Simulation summary

Crystal	Space group	Case	Theory	Remark	Result
hafnium oxide (HfO₂)	Pca2₁	substitutional copper on the hafnium site (Cu_Hf)	DFT-HSE06	this method missed its lab check on levels	emission width at 300 K (hole capture at charge -3) 0.77 eV
ferroelectric lithium tantalate	R3c	interstitial tungsten (Wᵢ)	DD-RSH-CAM	a lower state may be missing; an unsure finite-size correction; the guest may have taken a host atom's site; this method missed its lab check on levels	emission width at 300 K (hole capture at charge +5) 0.81 eV